First-principles data

BaBi₁₂Ir₄ (Im3̄) / r²SCAN+rVV10 / Drude plasma frequency 2.34 eV / root-mean-square Fermi velocity 3.58 ×10⁵ m/s / bulk resistivity × electron mean free path 37.5 ×10⁻¹⁶ Ω m²